wurtzite CdS [P63mc], +2% uniaxial strain along [0001], other dimensions held; LDA; calculated band gap 0.84 eV; vs expt.: unstrained CdS (hexagonal, P63mc): band gap = 2.42 eV
CoKO2 [P4/nmm, tetragonal], +2% biaxial strain in (001), no Poisson relaxation; LDA+U (remark: not the ground state); calculated band gap 0.88 eV
LaSc2In [P4/mmm], on the lattice of LaY2In; HSE06; calculated band gap 0.00 eV
SnTaTi2 [P4/mmm, tetragonal]; PBEsol; calculated band gap 0.00 eV